Calculations on BaCo2SnN2 in P-1, No. 2 with DFT (r2SCAN) (remark: the magnetic order is undecided) yield a largest atomic moment of 2.01 μB and a size of the spin polarisation at Fermi level of 38 %. With r2SCAN+U, we obtain for ZnSc2CrO6 in P-1, No. 2 a largest atomic moment of 1.71 μB, a magnetisation of 0.21 T and a lead of parallel spins over the best other order of 3 meV per magnetic atom.